{"compound": "first transition state in the aqueous cleavage of the Si-Si bond of Si(OH)3-SiH3 (a cluster model of silicon) by HF with HCl", "system": "3 further explicit waters, etchant at 1 mol/L, its parts already together, associative path; at this point: Si-F forms and H transfer", "method": "ωB97M-V/SMD//B3LYP-D4", "Si–Si(leaving group) Wiberg bond index": 0.91, "intrinsic atomic orbital partial charge on the central silicon atom [e]": 1.51, "charge of the departing Si atom in the intrinsic atomic orbital basis [e]": 0.35, "Si-F Wiberg bond order (forming bond)": 0.19}
{"compound": "intermediate in the aqueous oxidation of the Si-Si bond of Si(GeH3)2(OH)-SiH3 (a cluster model of SiGe) by HO2⁻", "system": "3 further explicit waters, etchant at 1 mol/L, multistep oxidation; at this point: adduct", "method": "ωB97M-V/SMD//B3LYP-D4", "Si–Si(leaving group) Wiberg bond index": 0.89, "intrinsic atomic orbital partial charge on the central silicon atom [e]": 0.87, "charge of the departing Si atom in the intrinsic atomic orbital basis [e]": 0.30}